{"formula": "α-Al2O3", "sg": "R-3c", "case": "Ca on Al's site next to interstitial H, charge +2, spin 1, about C1 symmetry, nucleus: O with 3 Al at 1.87 to 1.97 Å, 1 O at 2.14 Å and 1 Ca at 2.16 Å, 5.79 Å from the atom with the most spin", "xc": "HSE06", "¹⁷O Fermi contact term [MHz]": -33.1, "A_dip(¹⁷O) (A∥ = A_iso + 2A_dip) [MHz]": -37.7, "eQV_zz/h at the ¹⁷O nucleus [MHz]": -7.20, "quadrupolar asymmetry parameter ηQ": 0.26, "atomic spin population (Voronoi partitioning) [electrons]": 0.454, "s contribution to the site's PAW-sphere spin magnetisation [electrons]": 0.011}
{"formula": "o-HfO₂", "sg": "No. 29", "case": "La_Hf defect, charge +2, spin 3/2, about C1 symmetry, nucleus: O with 2 Hf at 2.09 to 2.10 Å, 1 O at 2.26 Å and 1 La at 2.44 Å, 4.39 Å from the atom with the most spin", "xc": "DD-PBE0 on HSE06 geometries", "remark": "a lower, rearranged state exists; the ground state is unsure; the defect's images may have set the spin's place; the electron may be partly the host's own", "¹⁷O Fermi contact term [MHz]": -18.0, "A_dip(¹⁷O) (A∥ = A_iso + 2A_dip) [MHz]": -24.0, "eQV_zz/h at the ¹⁷O nucleus [MHz]": -7.35, "atomic spin population (Voronoi partitioning) [electrons]": 0.453}